First-principles data

* P on Si's site with added H near the interface of SiO2 on Si0.75Ge0.25(001) strained to Si, d_int = 3.5 Å (in Si0.75Ge0.25, from interface #1): r²SCAN (remark: one site in one model; the passivant doesn't stay bonded at the defect; not checked against measurements) E_bind(H) referenced to H interstitial 8.3 Å deep in Si0.75Ge0.25, EF at valence-band maximum of Si0.75Ge0.25, positive for binding 0.16 eV, ΔEb (positive if bound) with respect to H_i 8.3 Å deep in the Si0.75Ge0.25, EF at midgap(Si0.75Ge0.25) 0.65 eV, binding energy of H (positive for bound) referenced to the H interstitial 8.3 Å deep in Si0.75Ge0.25, EF at the conduction-band minimum of Si0.75Ge0.25 0.65 eV